First-principles data

At the r2SCAN shifted to the HSE06 gap level, ScAlF6 in Fm-3m, no. 225 shows an onset of direct absorption at 10 per μm of 9.40 eV, a direct absorption at 589 nm of 0.00 per μm and an efficiency of an ideal solar cell 0.5 μm thick by direct absorption of 0.0 %.

At the r2SCAN shifted to the HSE06 gap level, elpasolite-type (NH4)2NaInF6 shows an onset of direct absorption at 10 per μm of 8.22 eV, a direct absorption at 589 nm of 0.00 per μm and an efficiency of an ideal solar cell 0.5 μm thick by direct absorption of 0.0 %.

At the r2SCAN shifted to the HSE06 gap level, Fr6BaF8 in Fm-3m, no. 225 shows an onset of direct absorption at 10 per μm of 8.34 eV, a direct absorption at 589 nm of 0.00 per μm and an efficiency of an ideal solar cell 0.5 μm thick by direct absorption of 0.0 %.

According to r2SCAN shifted to the HSE06 gap, thallium(III) fluoride (TlF3) in Im-3, no. 204 has an onset of direct absorption at 10 per μm of 4.89 eV, a direct absorption at 589 nm of 0.00 per μm and an efficiency of an ideal solar cell 0.5 μm thick by direct absorption of 0.0 %.

According to r2SCAN shifted to the HSE06 gap, ordered Sr0.25Ca0.75O in Pm-3m, no. 221 has an onset of direct absorption at 10 per μm of 5.73 eV, a direct absorption at 589 nm of 0.00 per μm and an efficiency of an ideal solar cell 0.5 μm thick by direct absorption of 0.0 %.

According to r2SCAN shifted to the HSE06 gap, Cs3CrH6 in Fm-3m, no. 225 has an onset of direct absorption at 10 per μm of 5.66 eV, a direct absorption at 589 nm of 0.00 per μm and an efficiency of an ideal solar cell 0.5 μm thick by direct absorption of 0.0 %.

At the r2SCAN shifted to the HSE06 gap level, Rb2LiIrF6 in Fm-3m, no. 225 shows an onset of direct absorption at 10 per μm of 8.53 eV, a direct absorption at 589 nm of 0.00 per μm and an efficiency of an ideal solar cell 0.5 μm thick by direct absorption of 0.0 %.

According to r2SCAN+rVV10 shifted to the HSE06 gap, Cs2SrGeCl6 in Fm-3m, no. 225 has an onset of direct absorption at 10 per μm of 4.90 eV, a direct absorption at 589 nm of 0.00 per μm and an efficiency of an ideal solar cell 0.5 μm thick by direct absorption of 0.0 %.

At the r2SCAN+rVV10 shifted to the HSE06 gap level, FrCaBr3 in Pm-3m, no. 221 shows an onset of direct absorption at 10 per μm of 6.19 eV, a direct absorption at 589 nm of 0.00 per μm and an efficiency of an ideal solar cell 0.5 μm thick by direct absorption of 0.0 %.

At the r2SCAN shifted to the HSE06 gap level, Cs3AlH6 in Fm-3m, no. 225 shows an onset of direct absorption at 10 per μm of 4.64 eV, a direct absorption at 589 nm of 0.00 per μm and an efficiency of an ideal solar cell 0.5 μm thick by direct absorption of 0.0 %.

According to r2SCAN shifted to the HSE06 gap, Cs2NaAlH6 in Fm-3m, no. 225 has an onset of direct absorption at 10 per μm of 4.86 eV, a direct absorption at 589 nm of 0.00 per μm and an efficiency of an ideal solar cell 0.5 μm thick by direct absorption of 0.0 %.

At the r2SCAN shifted to the HSE06 gap level, Ce(BH4)3 in Fm-3c, no. 226 shows an onset of direct absorption at 10 per μm of 7.56 eV, a direct absorption at 589 nm of 0.00 per μm and an efficiency of an ideal solar cell 0.5 μm thick by direct absorption of 0.0 %.

According to r2SCAN shifted to the HSE06 gap, Ba6ThO8 in Fm-3m, no. 225 has an onset of direct absorption at 10 per μm of 4.84 eV, a direct absorption at 589 nm of 0.00 per μm and an efficiency of an ideal solar cell 0.5 μm thick by direct absorption of 0.0 %.

At the r2SCAN+U shifted to the HSE06 gap level, Ni3B7O13I in F-43c, no. 219 shows an onset of direct absorption at 10 per μm of 4.01 eV, a direct absorption at 589 nm of 0.00 per μm and an efficiency of an ideal solar cell 0.5 μm thick by direct absorption of 0.0 %.

At the r2SCAN shifted to the HSE06 gap level, Sr3B2N4 in Pm-3m, no. 221 shows an onset of direct absorption at 10 per μm of 4.66 eV, a direct absorption at 589 nm of 0.00 per μm and an efficiency of an ideal solar cell 0.5 μm thick by direct absorption of 0.0 %.

At the r2SCAN shifted to the HSE06 gap level, Gd3Sc5O12 in Ia-3d, no. 230 shows an onset of direct absorption at 10 per μm of 6.23 eV, a direct absorption at 589 nm of 0.00 per μm and an efficiency of an ideal solar cell 0.5 μm thick by direct absorption of 0.0 %.